Calculated properties

Q: What does DFT-PBE give for TaNbN₂ (space group Imm2, no. 44) ((001) in-plane biaxial strain of +1.6%)?
A: The DOS within ~0.2 eV of E_F is 0.051 states/eV per atom, the energy difference ΔE with respect to the unstrained lattice is 12.47 meV atom⁻¹ and the average of the two in-plane principal stresses (tension taken as positive) is 11.26 GPa.

Task: estimate the DFT-PBEsol result for CoNiGeSi (space group Pmm2, no. 25) ((100) in-plane biaxial strain of -1%) (remark: doubtful: the average over energy may be far from the value at the Fermi level itself, and can even change the other way).
Answer: DOS within ~0.2 eV of E_F 0.530 states/eV per atom

Q: What does LDA (VWN) give for PbAl₄ (space group R-3m, no. 166)?
A: The DOS within ~0.2 eV of E_F is 0.438 states/eV per atom.

Q: What does DFT-PBE give for Ag₂P (space group P6/mmm, no. 191)?
A: The DOS within ~0.2 eV of E_F is 0.387 states/eV per atom and the Fermi-surface average of v_F is 7.450 10⁵ m/s.